Simulation summary

C2 Si3 Sn1 (P3m1, no. 156), B on the C site (BC) (site 2 of 4), substitution level 1/12; PBEsol; substitution energy -1.17 eV
C1 N7 Ti7 V1 (R3m, no. 160); TM (remark: doubtful: it includes the strain energy of another functional's geometry); energy of formation -1.64 eV per atom
Ni2 Si2 Ti1 (I4/mmm, no. 139), neutral Ti antisite on the Si site (TiSi), supercell size: 25 atoms, reference: pure elements; BEEF-vdW (remark: doubtful: it includes the strain energy of another functional's geometry); defect formation energy 2.35 eV
(001)-oriented Co5 Mn6 Ni1 surface (Immm, no. 71), thickness t = 12.0 Å; HSE06; density of states within about 0.2 eV of the Fermi level 0.352 states/eV per atom; spin polarisation near the Fermi level -46.60 %; largest spin moment on one atom 3.917 μB
(10-11)-oriented C1 Ti4 surface (R-3m, no. 166), thickness t = 7.7 Å; vdW-DF-cx; work function 2.62 eV
Se1 Te3 Zr2 (Pm, no. 6), nanosheet, 2 ML; r²SCAN+D3(BJ); density of states within about 0.2 eV of the Fermi level 0.152 states/eV per atom
In4 Mn1 Rh5 (P4/mmm, no. 123); r2SCAN; lattice constant a 3.179 Å; lattice constant c 15.81 Å; density 10.69 g/cm³; mean distance to the nearest neighbour 2.734 Å; shortest distance between two atoms 2.692 Å
C6 Ti5 Zr1 (P-3m1, no. 164), vanadium on the Ti site (site 1 of 3), 5% V substitution; r2SCAN; lattice constant a 3.106 Å; lattice constant c 15.18 Å; mean distance from the doped site to its 6 nearest neighbours 2.141 Å; change in volume per atom -0.572 %
Rb2MgHF3 (Immm), (100) surface, 8.1 Å film; r²SCAN+rVV10; ionization potential 4.57 eV
Mg3Zn2 (Immm); PBEsol; density of states within about 0.2 eV of the Fermi level 0.315 states/eV per atom; shear modulus (Hill average) 27.28 GPa; Young's modulus (Hill average) 69.49 GPa; Poisson's ratio (Hill average) 0.274; longitudinal speed of sound in a polycrystal 4.950 km/s; transverse speed of sound in a polycrystal 2.764 km/s
Cs3SO4F (P-43m), neutral H interstitial, 36-atom cell, from the pure elements; r2SCAN; defect formation energy 2.50 eV
MgYTl (P-62m), (10-10) surface, 12.9 Å film; r2SCAN; surface energy 1.26 J/m²
thallous triiodide (Pnma, no. 62); PET-OMAD-S (machine-learned potential); energy of formation -0.50 eV per atom
Sc3In3Ga2N8 (Cm), neutral In vacancy (site 2 of 3), 48-atom cell; LDA (remark: doubtful: the moment doesn't fit the electron count, so bands are partly filled on this k-mesh); net spin moment of the cell 1.385 μB; largest spin moment on one atom 0.419 μB
(100)-oriented Al3 Ca2 surface (Fdd2, no. 43), thickness t = 7.6 Å; r²SCAN+D4; surface energy 0.92 J/m²
Ge1 O8 Zr3 (I-42m, no. 121), Na on the Zr site (NaZr) (8-fold site), substitution level 1/6; r2SCAN; substitution energy 12.54 eV
Hf7 Ni9 Ti2 (Cm, no. 8); MACE-MPA-0 (machine-learned potential); energy of formation -0.41 eV per atom
Co3 Si1 (P63/mmc, no. 194), W on the Co site (WCo), substitution level 1/18; TM (remark: doubtful: it includes the strain energy of another functional's geometry); substitution energy 0.76 eV
Cu5 Rh2 (C2/c, no. 15); HSE06; calculated band gap 0.00 eV
(001)-oriented Ge2 Hf2 Nb1 Ta1 surface (Immm, no. 71), thickness t = 22.0 Å; rev-vdW-DF2; work function 3.52 eV
delafossite LaCuO2, Bi on the Cu site (BiCu), substitution level 1/8; TASK; net spin moment of the cell 2.001 μB
(100)-oriented Al1 Cu1 Nb1 surface (I4mm, no. 107), thickness t = 7.2 Å; r2SCAN; surface energy 2.38 J/m²
Mg2 O3 Zn1 (I4/mmm, no. 139), P on the O site (PO) (next to 2 Mg and 4 Zn), substitution level 1/15; PBEsol0; calculated widest gap near the Fermi level 3.188 eV; calculated gap between filled and empty levels 0.000 eV
RhNi3Se8 (P-3m1); rVV10 (remark: without LO-TO splitting); top optical phonon 250 cm⁻¹